Simulation summary

With r²SCAN+U, we obtain for Nb1 O13 Sb1 Ti4 (space group P2/m, no. 10) an energy of formation of -2.88 eV/atom.